Calculated properties

At the GGA-PBE level, TiSrO<sub>3</sub> (space group #38) (under biaxial strain of +2% in the (010) plane) shows a longest center-to-vertex distance in the Sr coordination polyhedron of 3.041 Å and a strain along the (010) plane normal of -0.904 %.
According to GGA-PBE, MgSrH<sub>4</sub> (space group #36) has a longest center-to-vertex distance in the Sr coordination polyhedron of 2.794 Å.
According to GGA-PBE, Sr3CdFe2O6 (space group C2/m) (+1.6% biaxial strain in the (100) plane) has a longest center-to-vertex distance in the Sr coordination polyhedron of 2.791 Å and a strain along the (100) plane normal of -1.239 %.
According to GGA-PBE, Ti<sub>2</sub>SrBaO<sub>6</sub> (space group #8) (under biaxial strain of +1.5% in the (001) plane) has a longest center-to-vertex distance in the Sr coordination polyhedron of 3.118 Å and a strain along the (001) plane normal of -1.972 %.